First-principles data

At the HSE level, Mn3Fe2Co2 in R3m (+0.5% biaxial strain in the (0001) plane) shows a DOS within ~0.2 eV of EF of 0.846 states/eV per atom, a strain energy per atom of 1.165 meV/atom and a half-trace of the in-plane stress tensor (compression negative) of 3.661 GPa.

According to N12-SX, IrPd2NiSi4 in Pm has a DOS within ~0.2 eV of EF of 0.167 states/eV per atom.